Compound & Case & Method & Remark & Result \\
\hline
amorphous InGaZnO4 quenched at 3 K/ps & Ga atom (bonded to 4 O; 3.95 Å from the defect) at an O vacancy holding one H (charge +1; as H on metal; the missing O was bonded to 1 In, 1 Ga and 1 Zn; nearest metals Zn at 1.8 Å, In at 2.0 Å, Ga at 2.5 Å, Ga at 3.3 Å and In at 3.7 Å) & HSE06 on r²SCAN geometries & such values missed their lab check; a learned potential made the glass & quadrupole interaction constant C_Q of the ⁷¹Ga nucleus -22.0 MHz \\
fluorinated monoclinic HfO2(-111) surface at a F coverage of 18.3 nm⁻² & ligand transfer F* + CH3COOH → CH3COO* + HF, which hands CH3COO to a top Hf atom (originally bonded to 5 F and 3 O), 1.31 nm² cell & ωB97M-V//r²SCAN+rVV10 & not checked against measurements; includes a rearrangement after desorption; other bonds change too; the ligand ends on another atom; the starting site has a lower form; the surface is metastable, as it has a lower form & desorption energy of the product molecule -0.05 eV \\
a-InGaZnO (In:Ga:Zn = 4:1:1) & O atom (bonded to 4 In; 2.71 Å from the defect) at an O vacancy (charge +2; the missing O was bonded to 4 In; nearest metals In at 2.2 Å, In at 2.5 Å, In at 2.5 Å, In at 2.6 Å and In at 3.1 Å) & r2SCAN meta-GGA & such values missed their lab check; a learned potential made the glass & ¹⁷O NMR quadrupolar coupling parameter C_Q 3.06 MHz; EFG tensor asymmetry 0.24 \\
short-circuited ZrB2(0001)/Pca2_1-HfO2(001)/ZrB2(0001) heterostructure with each electrode terminated by its Zr plane & 8 cation planes thick, AlB2-type ZrB2 strained to fit the film, abrupt single-domain model, polarization counted from cubic fluorite & PBEsol on r²SCAN+rVV10 geometries & the same calculation in r2SCAN+rVV10 missed its lab check; includes any change in the interface's bonding & ferroelectric modulation of the electron barrier height (polarisation away from minus towards the electrode) 0.61 eV \\